DFT results

amorphous Ga-Zn oxide (Ga:Zn = 5:1), Ga atom (bonded to 4 O; 3.61 Å from the defect) at an O vacancy (charge +2; the missing O was bonded to 2 Ga and 1 Zn; nearest metals Zn at 2.1 Å, Ga at 2.4 Å, Ga at 2.6 Å, Ga at 2.9 Å and Ga at 3.2 Å)
functional: r²SCAN
remark: such values missed their lab check; a learned potential made the glass
quadrupole coupling C_Q of ⁷¹Ga: 6.6 MHz
field-gradient asymmetry η: 0.83

Ga2O3 in the amorphous state, Ga atom (bonded to 5 O; 3.89 Å from the defect) at interstitial H (charge -1; as H on metal; nearest metals Ga at 1.5 Å, Ga at 2.5 Å, Ga at 2.8 Å, Ga at 3.2 Å and Ga at 3.4 Å)
functional: r²SCAN
remark: such values missed their lab check; a learned potential made the glass; usually not the lowest form at this charge
quadrupole coupling C_Q of ⁷¹Ga: -22.2 MHz
field-gradient asymmetry η: 0.35